{"formula": "ruthenocene on clean Re(0001)", "case": "coverage 0.95 per nm², reacted: split into RuC10H8 (on Re) and 2 × H (on Re), 2 C-H bonds opened", "xc": "rev-vdW-DF2", "remark": "the same calculation in r2SCAN+rVV10 missed its lab check; other products may be lower", "ΔE_ads, reactive, from the gas phase (exothermic < 0) [eV]": -2.33}
{"formula": "Si2H6 adsorbed on Si(111), with one Cl on each top Si atom", "case": "coverage 0.87 per nm², reacted: split into SiH3 (on Si) and SiH3Cl (with Cl from the surface, unbound), 1 Si-Si bond opened", "xc": "RPBE-D3//r2SCAN+rVV10", "remark": "not checked against measurements; other products may be lower", "ΔE_ads, reactive, from the gas phase (exothermic < 0) [eV]": -0.46}
{"formula": "hexafluorobutadiene adsorbed on bare monoclinic HfO2(001)", "case": "coverage 0.95 per nm², reacted: split into C4F4 (on Hf and O) and 2 × F (on Hf), 2 C-F bonds opened", "xc": "RPBE-D3//r2SCAN+rVV10", "remark": "not checked against measurements; the surface is metastable, as it has a lower form; other products may be lower", "ΔE_ads, reactive, from the gas phase (exothermic < 0) [eV]": -4.08}